Calculated properties

compound & space group & system & method & result & experimental value \\
\hline
Ca7FeRu16O48 & P-31m & - & r2SCAN & shear modulus 49 GPa; Young's modulus 130 GPa & - \\
Sc3GeN & P4/mbm & - & r2SCAN & share of the equilibrium shape on {001} 15 % & - \\
V6MnGa & R-3m & - & r2SCAN & bulk modulus 127 GPa & - \\
LuBi23Ge2O40 & P1 & - & r2SCANh & formation energy -1.41 eV per atom & - \\
Zn(N3)2 & C2 & - & r2SCAN & formation energy 0.40 eV per atom & Zn(N3)2 (phase not stated): formation enthalpy = 52 kcal/mol (298.15 K) \\
MgNiSiO4 & Imma & neutral nickel vacancy defect (Vac_Ni), in the nickel-rich limit & r2SCAN+U & formation energy 4.78 eV & - \\
CuHg2BS4 & I-4 & (102) surface & r2SCAN & surface energy 0.29 J/m² & - \\
TmCrO4 & I41/amd & - & r2SCAN & density 6.24 g/cm³; energy above competing phases -16 meV/atom & - \\